Simulation summary

We ran r2SCAN+U on monoclinic KMnHP$_3$O$_{10}$ (space group C2/c) and found that its electrons per atom (filled shells, P 3p) is 1.1, its band centre from the valence band top (filled shells, P 3p) is -6.35 eV, its electrons per atom (filled shells, O 2p) is 5.0 and its band centre from the valence band top (filled shells, O 2p) is -3.83 eV. We ran r²SCAN on triclinic Ag-Au-Ga compound Ag$_3$Au$_4$Ga$_4$ (space group P$\bar{1}$) and found that its electrons per atom (filled shells, Ag 4d) is 9.8, its band centre from the Fermi level (filled shells, Ag 4d) is -4.88 eV, its electrons per atom (filled shells, Au 5d) is 9.6, its band centre from the Fermi level (filled shells, Au 5d) is -5.04 eV, its electrons per atom (filled shells, Ga 4s) is 1.3 and its band centre from the Fermi level (filled shells, Ga 4s) is -6.34 eV. When monoclinic Sr-Pd-Cu compound Sr$_2$PdCu$_2$ (space group C2/c) is calculated with r²SCAN, the electrons per atom (filled shells, Pd 4d) is 9.6, the band centre from the Fermi level (filled shells, Pd 4d) is -2.86 eV, the electrons per atom (filled shells, Cu 3d) is 9.8 and the band centre from the Fermi level (filled shells, Cu 3d) is -2.90 eV. We ran r²SCAN on TiTaNi (space group Fddd) and found that its electrons per atom (filled shells, Ti 3d) is 2.9, its band centre from the Fermi level (filled shells, Ti 3d) is -1.67 eV, its electrons per atom (filled shells, Ta 5d) is 4.2, its band centre from the Fermi level (filled shells, Ta 5d) is -2.10 eV, its electrons per atom (filled shells, Ni 3d) is 8.7 and its band centre from the Fermi level (filled shells, Ni 3d) is -2.76 eV. We ran r²SCAN on tetragonal SrZnO$_2$ (strontium zinc oxide) (space group I$\bar{4}$2d) and found that its electrons per atom (filled shells, Zn 3d) is 9.9, its band centre from the valence band top (filled shells, Zn 3d) is -4.87 eV, its electrons per atom (filled shells, O 2p) is 5.4 and its band centre from the valence band top (filled shells, O 2p) is -2.31 eV. We ran r²SCAN on tau-boride Ni$_{21}$Sn$_2$B$_6$ and found that its electrons per atom (filled shells, Ni 3d) is 8.8, its band centre from the Fermi level (filled shells, Ni 3d) is -2.19 eV, its electrons per atom (filled shells, Sn 5s) is 1.4, its band centre from the Fermi level (filled shells, Sn 5s) is -8.84 eV, its electrons per atom (filled shells, Sn 5p) is 3.0 and its band centre from the Fermi level (filled shells, Sn 5p) is -4.56 eV. We ran r2SCAN+rVV10 on trigonal RbAgSnCl$_6$ (rubidium silver tin chloride) (space group P$\bar{3}$1c) and found that its electrons per atom (filled shells, Sn 5p) is 1.7, its electrons per atom (filled shells, Cl 3p) is 5.5 and its band centre from the valence band top (filled shells, Cl 3p) is -2.55 eV. We ran r²SCAN on Y3BC3 (space group Cmcm) and found that its electrons per atom (filled shells, Y 4d) is 1.8, its electrons per atom (filled shells, B 2p) is 2.3, its electrons per atom (filled shells, C 2p) is 3.4 and its band centre from the Fermi level (filled shells, C 2p) is -2.56 eV. We ran r²SCAN on NaVTeO5 (space group P21/c) and found that its electrons per atom (filled shells, V 3d) is 3.0, its band centre from the valence band top (filled shells, V 3d) is -3.16 eV, its electrons per atom (filled shells, Te 5s) is 1.4, its band centre from the valence band top (filled shells, Te 5s) is -8.02 eV, its electrons per atom (filled shells, Te 5p) is 1.8 and its band centre from the valence band top (filled shells, Te 5p) is -4.40 eV. We ran r2SCAN+rVV10 on orthorhombic As$_2$SO$_6$ (space group P2$_1$2$_1$2) and found that its electrons per atom (filled shells, O 2p) is 4.9 and its band centre from the valence band top (filled shells, O 2p) is -3.39 eV. When triclinic C$_{14}$H$_{18}$N$_{12}$O$_8$Zn (space group P$\bar{1}$) is calculated with r2SCAN+rVV10, the electrons per atom (filled shells, N 2p) is 3.2, the band centre from the valence band top (filled shells, N 2p) is -4.23 eV, the electrons per atom (filled shells, H 1s) is 0.5 and the band centre from the valence band top (filled shells, H 1s) is -6.08 eV. We ran r2SCAN+rVV10 on Y8Sn3AsTe4 (space group R-3m) and found that its electrons per atom (filled shells, Y 4d) is 2.0, its electrons per atom (filled shells, Sn 5s) is 1.3, its band centre from the Fermi level (filled shells, Sn 5s) is -7.37 eV, its electrons per atom (filled shells, Sn 5p) is 3.3, its band centre from the Fermi level (filled shells, Sn 5p) is -1.69 eV and its electrons per atom (filled shells, As 4s) is 1.5.